Computed values

crystal; case; method; remark; Bader charge of the reacting O atom at the transition state [e]; Bader charge of the reacting Si atom at the transition state [e]
α-cristobalite SiO2(101) with a single-silanol density of 4.9 nm⁻²; "reaction O-SiMe(NMe2)2* + NH3 → O-SiMe(NH2)(NMe2)* + HNMe2 (co-reactant's ligand exchange; following O-H* + SiMe(NMe2)3 → O-SiMe(NMe2)2* + HNMe2; the grafted Si is bonded to one O of the surface), in-plane supercell area of 1.63 nm²"; r2SCAN+rVV10; charges from the smooth valence density; -1.54; 2.98